Simulation summary

PET-OMat-S (machine-learned potential) gives TaNbMo2C2 (P3m1) a second-order elastic constant C44 of 86.34 GPa, an isotropic Poisson ratio (VRH) of 0.301, an aggregate compressional wave velocity V_P of 6.176 km s⁻¹, a speed of sound (shear waves, polycrystal) of 3.293 km s⁻¹ and a Debye temperature from elastic constants of 461.8 K.